SrAgP in P-6m2, hexagonal; HSE06 (remark: doubtful: it includes the strain energy of another functional's geometry); ΔEf: -0.79 eV per atom